Calculated properties

We ran rev-vdW-DF2 on SiHI adsorbed on the Mo (321) facet (remark: some starts fell apart, so it may be short-lived) and found that its smallest bond length between Si of the adsorbate and Mo of the surface is 2.48 Å, its smallest bond length between H of the adsorbate and Mo of the surface is 1.88 Å, its internal Si-H bond length of the adsorbate is 1.69 Å and its internal Si-I bond length of the adsorbate is 2.48 Å.